First-principles data

a-WO₃ with 4.1 OH/nm² (W native oxide model), reaction O-[C4H13NSi]* + HfCl4 → O-HfCl3* + [C4H13NSi]Cl at a full inhibitor layer of bis(dimethylamino)dimethylsilane (bound by SiMe2(NMe2)2 + 2 H* → SiC4H13N* + C2H7N; 2.0 per nm²), less one molecule per cell,, lateral cell area: 1.46 nm² by r2SCAN+rVV10 (remark: one patch of a glass that a learned potential made) → Bader charge on the reacting O atom in the transition state -1.25 e, Bader charge on the reacting Si atom in the transition state 2.95 e, Bader charge on the reacting Hf atom in the transition state 2.56 e, Bader charge on the reacting Cl atom in the transition state -0.72 e
hydroxylated monoclinic HfO2(-111), with 2.3 terminal OH and 2.3 bridging OH per nm², reaction Ru(chd)(CO)3 → Ru(chd)(CO)2* + CO (neutral ligand's displacement; chd = 1,3-cyclohexadiene), 1.31 nm² cell by r2SCAN+rVV10 → Bader charge on the reacting O atom in the transition state -1.33 e, Bader charge on the reacting Ru atom in the transition state 0.86 e, Bader charge on the reacting C atom in the transition state 0.98 e
α-cristobalite SiO2(101) with 4.9 single silanols per nm², reaction O-SiMe3* + SiH2(NEt2)2 → O-SiH2(NEt2)* + SiMe3(NEt2) (inhibitor's displacement; following O-H* + SiMe3(NMe2) → O-SiMe3* + HNMe2; the grafted Si is bonded to one O of the surface), 1.63 nm² cell by r2SCAN+rVV10 → Bader charge on the reacting O atom in the transition state -1.61 e, Bader charge on the reacting N atom in the transition state -1.57 e
bare Mo(110), reaction MoO2Cl2 → MoOCl2* + O* at a full inhibitor layer of trichloro(propyl)silane (bound by Si(nPr)Cl3 → SiC3H7* + 3 Cl*; 2.0 per nm²), 1.54 nm² cell by r2SCAN+rVV10 (remark: the inhibitors move aside, over an unknown barrier) → Bader charge on the reacting O atom in the transition state -1.11 e
amorphous Al2O3 with 7.2 OH per nm², reaction O-H* + MoO2Cl2 → O-MoO2Cl* + HCl at a full inhibitor layer of iodoethane (bound by EtI + H* → C2H5* + HI; 4.5 per nm²), 1.11 nm² cell by r2SCAN+rVV10 (remark: an unconfirmed saddle; one patch of a glass that a learned potential made; the slab has a lower form) → Bader charge on the reacting O atom in the transition state -1.49 e, Bader charge on the reacting H atom in the transition state 0.51 e, Bader charge on the reacting Mo atom in the transition state 2.58 e, Bader charge on the reacting Cl atom in the transition state -0.63 e
hydroxylated m-ZrO₂(1̄11), bridging OH coverage 4.5 nm⁻², reaction Ru(tmm)(CO)3 → Ru(tmm)(CO)2* + CO (Ru(tmm)(CO)3 = tricarbonyl(trimethylenemethane)ruthenium) at a full inhibitor layer of butanethiol (bound by BuSH + OH* → C4H9S* + H2O; 3.0 per nm²), lateral cell area: 1.33 nm² by r2SCAN+rVV10 (remark: an unconfirmed saddle) → Bader charge on the reacting O atom in the transition state -1.26 e, Bader charge on the reacting Ru atom in the transition state 0.88 e, Bader charge on the reacting C atom in the transition state 1.03 e
disordered RuO₂ layer on Ru(0001), with 3.8 OH per nm² (a model of ruthenium's native oxide), reaction O-H* + SiMe2(NMe2)2 → O-SiMe2(NMe2)* + HNMe2 (SiMe2(NMe2)2 = bis(dimethylamino)dimethylsilane), lateral cell area: 1.57 nm² by r2SCAN+rVV10 (remark: its electronic state is in doubt; one patch of a glass that a learned potential made) → Bader charge on the reacting O atom in the transition state -1.02 e, Bader charge on the reacting H atom in the transition state 0.47 e, Bader charge on the reacting Si atom in the transition state 3.02 e, Bader charge on the reacting N atom in the transition state -1.33 e
clean (110) facet of W, reaction C4H9* + H2O → C4H10 + OH* at a full inhibitor layer of butanethiol (bound by BuSH → C4H9* + S* + ½ H2; 2.7 per nm²), lateral cell area: 1.48 nm² by r2SCAN+rVV10 → Bader charge on the reacting O atom in the transition state -1.26 e, Bader charge on the reacting H atom in the transition state 0.63 e
Cu₂O(100) with 5.6 bridging OH/nm² (model of native copper oxide), reaction O-H* + HfCl4 → O-HfCl3* + HCl at a full inhibitor layer of 3-hexyne (bound by hexyne + H* → C6H11*; 2.8 per nm²), less one molecule per cell,, lateral cell area: 1.43 nm² by r2SCAN+rVV10 (remark: an unconfirmed saddle; other bonds change too) → Bader charge on the reacting O atom in the transition state -1.24 e, Bader charge on the reacting H atom in the transition state 0.43 e, Bader charge on the reacting Hf atom in the transition state 2.53 e, Bader charge on the reacting Cl atom in the transition state -0.49 e
fluorinated β-Ga2O3(010), with 2.9 terminal F and 8.7 bridging F per nm², etch step *GaF3 + HCl(g) → *GaF3-Cl + H (on 1 O) (HCl splitting its H-Cl bond), 1.37 nm² cell by r2SCAN+rVV10 (remark: the surface is metastable, as it has a lower form; charges from the smooth valence density) → Bader charge on the reacting O in the TS -1.27 e, Bader charge on the reacting Ga in the TS 2.01 e, Bader charge on the reacting Cl in the TS -0.52 e, Bader charge on the reacting H in the TS 0.52 e
amorphous TiO2 with 4.1 OH per nm², reaction O-H* + Ti(NMe2)4 → O-Ti(NMe2)3* + HNMe2 (Ti(NMe2)4 = tetrakis(dimethylamido)titanium) at a full inhibitor layer of (dimethylamino)trimethylsilane (bound by SiMe3(NMe2) + H* → SiC3H9* + C2H7N; 3.4 per nm²), less one molecule per cell,, 1.46 nm² cell by r2SCAN+rVV10 (remark: one patch of a glass that a learned potential made) → Bader charge on the reacting O atom in the transition state -1.16 e, Bader charge on the reacting H atom in the transition state 0.59 e, Bader charge on the reacting Ti atom in the transition state 2.06 e, Bader charge on the reacting N atom in the transition state -1.21 e